Simulation summary

P42/nmc-phase HfO2 whose cation sites are 12.5% V and whose anion sites are 6.25% N, unstressed, disorder represented by a single Hf28V4O60N4 quasirandom cell by r²SCAN+rVV10 (remark: the tetragonal cell is distorted, and is tetragonal only on average) → mean Bader charge on O atoms -1.34 e